Calculated properties

Formula, Case, Method, Remark, Initial-state In 1s core-level binding energy shift relative to the In average in the defect-free film [eV], Initial-state In 1s core-level binding energy shift relative to the same atom in the defect-free structure [eV]
InGaZnO4 in the amorphous state, "In atom (bonded to 6 O; 3.20 Å from the defect) at an O vacancy holding one H (charge -1; as H on metal; the missing O was bonded to 1 In and 3 Zn; nearest metals In at 1.4 Å, Zn at 2.2 Å, Zn at 2.4 Å, Zn at 3.0 Å and In at 3.2 Å)", r²SCAN, "not checked against measurements; a learned potential made the glass; metals trap two of the electrons, and in HSE06 such forms are almost never as stable as charge +1; includes a lasting rearrangement of the glass; without the cell's charged background, about 0.2 eV higher per unit of positive charge; with the core hole its sign may differ", -0.11, 0.12